At the r2SCAN ΔSCF on r2SCAN+rVV10 geometries level, a surface O atom (bonded to H and 2 Zr; donating an H bond to I; 0.1 Å above the adsorbate-free surface's top heavy atom) beside reacted HI (split into I (on Zr) and H (on O)) on bare, unpassivated (-111) surface of the monoclinic polymorph of ZrO2 (0.75 nm⁻² coverage) (remark: its lab check passed, but had no case like this; other products may be lower) shows a binding energy E_b of the oxygen 1s level with respect to the vacuum level of the surface without adsorbates (calibrated to one measured line) of 536.53 eV, an O 1s binding energy shift relative to the substrate peak of 1.38 eV, an O 1s XPS shift due to initial-state effects, measured from the substrate's own peak of 0.33 eV and a final-state (screening) contribution to the O 1s binding energy shift from the substrate line of 1.05 eV.